hybrid DFT (HSE06) gives MoCoGe$_4$ (Pmc2$_1$) a density of states within about 0.4 eV of the Fermi level of 0.268 states/eV per atom.
DFT (PBEsol) gives vanadium replacing chromium in CrNi$_7$ (P4/mmm) (on 1 of 4 sublattice sites) (remark: doubtful) a density of states within about 0.4 eV of the Fermi level of 1.593 states/eV per atom, a spin polarisation near the Fermi level of -11.90 %, a net spin moment of the cell of 1.779 μB and a largest spin moment on one atom of 1.121 μB.
SCAN+rVV10 predicts that carbon replacing nitrogen (C$_{N}$) in Ba$_2$PdCuN (P4/mmm) (on 1 of 6 sublattice sites) has a density of states within about 0.4 eV of the Fermi level of 0.284 states/eV per atom.
HSE03 predicts that Y$_4$Bi$_3$ (I$\bar{4}$3d) has a density of states within about 0.4 eV of the Fermi level of 0.891 states/eV per atom.
SG4 predicts that Ba$_2$CaAu$_3$Sn$_4$ (P$\bar{4}$m2) has a density of states within about 0.4 eV of the Fermi level of 0.514 states/eV per atom.
hybrid DFT (HSE06) gives Sn substituting for Ta in TaRh (P4/nmm) (1 in 16) a density of states within about 0.4 eV of the Fermi level of 0.633 states/eV per atom.
DFT (PBEsol) predicts that ordered Ta$_{0.5}$Nb$_{0.5}$Pt$_2$ (Cmmm) has a density of states within about 0.4 eV of the Fermi level of 0.436 states/eV per atom and an energy of mixing from TaPt2 and NbPt2 in the I4/mmm structure of -0.108 meV/atom.
WC gives NbRuP (Pnma) a density of states within about 0.4 eV of the Fermi level of 0.435 states/eV per atom.
DFT (r2SCAN) gives aluminum replacing cobalt (Al$_{Co}$) in ZrNbCoSi$_2$ (I$\bar{4}$m2) (on 1 of 5 sublattice sites) a density of states within about 0.4 eV of the Fermi level of 0.574 states/eV per atom, a spin polarisation near the Fermi level of -4.07 %, a net spin moment of the cell of 9.135 μB and a largest spin moment on one atom of 1.618 μB.
DFT (r2SCAN) gives a neutral Rh-on-W antisite in Mg3WRh4 (I4/mmm) (32-atom cell) a density of states within about 0.4 eV of the Fermi level of 0.429 states/eV per atom.
r²SCAN+rVV10 gives ScPdAg (I4mm) a density of states within about 0.4 eV of the Fermi level of 0.511 states/eV per atom.
DFT (r2SCAN) gives WCoGe (Pnma) a density of states within about 0.4 eV of the Fermi level of 0.644 states/eV per atom.
hybrid DFT (HSE06) predicts that Ru$_2$CuAl$_3$ (P4/mmm) has a density of states within about 0.4 eV of the Fermi level of 0.216 states/eV per atom.
hybrid DFT (HSE06) gives yttrium replacing lanthanum (Y$_{La}$) in LaCu$_2$Zn$_4$ (I4/mmm) (on 1 of 4 sublattice sites) a density of states within about 0.4 eV of the Fermi level of 0.268 states/eV per atom.
AM05 gives Ni$_5$GeSi (P4/mmm) a density of states within about 0.4 eV of the Fermi level of 0.457 states/eV per atom.
HSE06+D3(BJ) gives NbWMo$_2$Te$_8$ (Pm) a density of states within about 0.4 eV of the Fermi level of 0.242 states/eV per atom.